crystal, symmetry, functional, enthalpy of formation [eV/atom]
GdAuAl2, Cmcm, r2SCAN, -0.70
CeNiCuGe2, P4/nmm, r2SCAN, -0.65